Calculated properties

According to SevenNet-0 (machine-learned potential), GeO2 in Pnma has an E_f of -1.62 eV atom⁻¹. In experiments on GeO2 (phase not stated), the formation enthalpy is -580 kJ/mol (298 K).
At the PBEsol+D3(BJ) level, Na2RbBN2 in I4/mmm, no. 139 shows an E_f of -0.78 eV atom⁻¹.
At the r²SCAN+rVV10 level, VNbTa2N4 in P4mm, no. 99 (remark: not the ground state; doubtful) shows an E_f of -1.18 eV atom⁻¹.
According to PBEsol, Sn2K2PSb in P3m1, no. 156 has an E_f of -0.32 eV atom⁻¹.
At the PET-OMat-S (machine-learned potential) level, AlSc2SiGe in Imm2, no. 44 shows an E_f of -0.67 eV atom⁻¹.
According to LDA, Zn4Hg3Se7 in I-4m2, no. 119 has an E_f of -0.45 eV atom⁻¹.
According to rVV10, SnMo3S7Se in P3m1, no. 156 has an E_f of -0.66 eV atom⁻¹.
At the LDA level, PdPtRhZr in Pmmm, no. 47 shows an E_f of -0.91 eV atom⁻¹.
According to PBEsol+SOC, Rb2ThCl4IBr in Cm (remark: doubtful: it includes the strain energy of another functional's geometry) has an E_f of -1.99 eV atom⁻¹.
At the MACE-MPA-0 (machine-learned potential) level, SrBaTe2 in R3m, no. 160 shows an E_f of -1.73 eV atom⁻¹.
According to r²SCAN+SOC, Cu2Ru3W in P4/mmm, no. 123 has an E_f of 0.31 eV atom⁻¹.
According to MACE-MPA-0+D3(BJ) (machine-learned potential), Mg3Ca3N4 in C2, no. 5 has an E_f of -0.85 eV atom⁻¹.
According to r²SCAN, Ca4Ba2P2SbAs in I4mm, no. 107 has an E_f of -1.24 eV atom⁻¹.
At the HSE06 level, PdV5 in Cmmm, no. 65 shows an E_f of -0.14 eV atom⁻¹.
According to PBEsol, Ni2Sc4InMg3 in Amm2, no. 38 has an E_f of -0.31 eV atom⁻¹.
At the MS-PBEl level, InCu4Ca in F-43m, no. 216 (remark: doubtful: it includes the strain energy of another functional's geometry) shows an E_f of -0.16 eV atom⁻¹.
According to PBEsol, GdScO2 in R-3m has an E_f of -2.94 eV atom⁻¹.
According to RPA@r²SCAN, MoV4C4 in I4/m, no. 87 has an E_f of -0.46 eV atom⁻¹.
According to LDA, Sn3C in P-3m1, no. 164 has an E_f of 0.55 eV atom⁻¹.
According to vdW-DF-cx, HfSi2GeO8 in Cmm2, no. 35 (remark: doubtful: it includes the strain energy of another functional's geometry) has an E_f of -2.68 eV atom⁻¹.
At the HSE06 level, ZnTa3 in Pm-3n, no. 223 shows an E_f of 0.10 eV atom⁻¹.
According to MACE-MPA-0 (machine-learned potential), Ti2HfPb3O9 in P4mm, no. 99 has an E_f of -2.54 eV atom⁻¹.
According to PET-OMat-S (machine-learned potential), Zn2CoY3 in P4/mmm, no. 123 has an E_f of -0.30 eV atom⁻¹.
According to r²SCAN, half-Heusler SnAuMg in F-43m, no. 216 has an E_f of -0.47 eV atom⁻¹.
At the SG4 level, ZnSc2Si2 in P4/mbm, no. 127 shows an E_f of -0.77 eV atom⁻¹.
At the r²SCAN level, Pt7Hf in Fm-3m, no. 225 shows an E_f of -0.54 eV atom⁻¹.
At the r²SCAN+SOC level, PdPt3Y4 in P4/mmm, no. 123 shows an E_f of -1.18 eV atom⁻¹.
According to HSE06, W2TaHf2N5 in P3m1, no. 156 (remark: doubtful: it includes the strain energy of another functional's geometry) has an E_f of -0.82 eV atom⁻¹.
At the r²SCAN level, Al2PtRh in Pmmm, no. 47 shows an E_f of -1.07 eV atom⁻¹.
At the PBEsol level, PtRu4Ti3 in Pmmm, no. 47 shows an E_f of -0.50 eV atom⁻¹.
According to LDA, AgScTe2 in P-421m, no. 113 has an E_f of -0.77 eV atom⁻¹.
At the LDA level, Bi2Hg2RbCs in P4mm, no. 99 shows an E_f of -0.46 eV atom⁻¹.